Simulation summary

compound  space group  theory  electron effective mass [m_e]
Cs₂NaAg₃F₁₂  R3̄  DFT-r2SCAN  41.00
LaScGeO5  C2/c  DFT-r2SCAN  0.58
Li2B3O4F3  P212121  DFT-r2SCAN  0.73
CsAgAl₂Cl₈  P3̄  r2SCAN+rVV10  0.50
yttrium(III) fluoride (YF₃)  P6₃/m  DFT-r2SCAN  2.10
Cr(PO4)F  P-1  r2SCAN+U  1.20
Dy₂O₂(CN₂)  P3̄m1  DFT-r2SCAN  0.74
IrSBr  Pmmn  r2SCAN+rVV10  0.22